Si₁₁C (Pm) (under biaxial strain of -0.5% in the (001) plane) was studied in r2SCAN meta-GGA, where its density of states within about 0.4 eV of the Fermi level equals 0.045 states/eV per atom, its energy relative to the unstrained cell equals 0.740 meV/atom and its mean in-plane stress, positive in tension equals -1.260 GPa.
Within r2SCAN meta-GGA, TiTaWN₃ (Pm) (at 1.5 gigapascals) is found to have a density of states within about 0.4 eV of the Fermi level of 0.177 states/eV per atom.
Within r2SCAN meta-GGA, Ti₂VWSi₈ (C222) ((001)-plane biaxial strain: -3%, cell clamped out of plane) is found to have a density of states within about 0.4 eV of the Fermi level of 0.315 states/eV per atom and a mean in-plane stress, positive in tension of -16.12 GPa.
Within GFN1-xTB (tight binding), NbWMo₂Se₈ (Imm2) (under biaxial strain of +1.5% in the (010) plane) is found to have a density of states within about 0.4 eV of the Fermi level of 0.331 states/eV per atom.
ZrNbN2 (P3m1) was studied in DFT (PBEsol), where its density of states within about 0.4 eV of the Fermi level equals 0.388 states/eV per atom.
SbB₅N₆ (P3m1) was studied in PBE+D3(BJ), where its density of states within about 0.4 eV of the Fermi level equals 0.060 states/eV per atom.
Ni3O4 (Fd-3m) (+3.6% shear strain between [001] and [110]) was studied in DFT (PBEsol), where its density of states within about 0.4 eV of the Fermi level equals 0.633 states/eV per atom, its energy relative to the unstrained cell equals 2.445 meV/atom and its shear stress equals 2.385 GPa.
Within DFT (PBEsol), TaNbCN (R-3m) (R-3m order with 38% unlike pairs) is found to have a density of states within about 0.4 eV of the Fermi level of 0.312 states/eV per atom and an energy relative to the R-3m order with 25% unlike pairs of -2.616 meV/atom.
PdAu (Imma) was studied in DFT (PBE) (remark: doubtful), where its density of states within about 0.4 eV of the Fermi level equals 0.677 states/eV per atom.
Within DFT-LDA, Cu₃SSe₂ (P4/nmm) is found to have a density of states within about 0.4 eV of the Fermi level of 0.737 states/eV per atom.
Within DFT-LDA, MoReS2Se2 (P3m1) is found to have a density of states within about 0.4 eV of the Fermi level of 0.468 states/eV per atom and a largest spin moment on one atom of 0.004 μB.
Within DFT-LDA, Fe₃C (Pnma) (remark: doubtful) is found to have a density of states within about 0.4 eV of the Fermi level of 1.156 states/eV per atom and a largest spin moment on one atom of 1.445 μB.